Calculated properties

Sr₂TaNiS₅ [P2₁, #4]; r²SCAN; magnetic moment: 0.00 μB per atom
GaCrIrO₆ [P4₂nm, #102]; r²SCAN+U; magnetic moment: 0.00 μB per atom
Sc₃Zn₃Al [Imm2, #44]; r²SCAN; magnetic moment: 0.14 μB per atom
BaN2 [C2/c]; r²SCAN; magnetic moment: 0.00 μB per atom
K₂Ni₃PdF₁₂ [R-3m, #166]; r²SCAN+U; magnetic moment: 0.11 μB per atom
VFeCo4Ga2 [R-3m]; r²SCAN; magnetic moment: 0.00 μB per atom
Rb₃TlPu₂O₉ [P-3m1, #164]; r²SCAN; magnetic moment: 0.00 μB per atom
NaTl4F12 [I4/mmm]; r²SCAN; magnetic moment: 0.00 μB per atom